When Sr3Cu4Sb4 (space group C2/m) is calculated with linear response in r2SCAN, the electron-phonon mass enhancement parameter λ at the r2SCAN level is 0.15.
We ran TASK on Lu2WO6 (space group P42/mnm) and found that its computed smallest vertical gap minus fundamental gap at the TASK level is 0.00 eV.
When VCo(1 1 1) surface (space group Fd-3m) is calculated with DFT (r2SCAN), the work function Φ is 3.64 eV.
When Al2Hf5N3 (space group R-3m) is calculated with r2SCAN, intrinsic part, bands filled at 300 K, the unconventional spin Hall conductivity (r²SCAN, spin polarisation along the spin flow) is 88 ħ/e S/cm and the r2SCAN SHC is -403 ħ/e S/cm.
When Mg4CdS5 (space group I-4m2) is calculated with DFT (r2SCAN), the hydrostatic piezoelectric charge coefficient is 0.0 pC/N, the largest shear component of the piezoelectric tensor d_ij is 10.4 pC/N, the max. thickness-shear k² is 4.9 % and the thin-film sensor figure of merit (FOM) under substrate clamping is 5.2 GV/m.
When AcAs (space group Fm-3m) is calculated with r2SCAN+rVV10, the density ρ is 7.59 g cm⁻³, the ΔE vs. competing phases is -429 meV atom⁻¹ and the atomization energy per atom is 5.23 eV atom⁻¹.
We ran r2SCAN+rVV10 on Cu2TeS (space group P-4m2) and found that its density ρ is 5.85 g cm⁻³, its ΔE vs. competing phases is 4 meV atom⁻¹, its atomization energy per atom is 3.64 eV atom⁻¹ and its D(E_F) is 0.55 per eV per atom.
When Th2CN (space group R-3m) is calculated with DFT (r2SCAN), the plasma energy (minimum over polarisation directions) is 4.69 eV, the intermediate principal plasma energy normalized to the largest is 0.91, the solar-weighted absorptance of a planar surface is 55 %, the visible light transmission (VLT) at 10 nm film thickness is 52 %, the plasmonic FOM (−Re ε/Im ε) at 800 nm is 0.00 and the optical reflectivity at a wavelength of 800 nm is 16 %.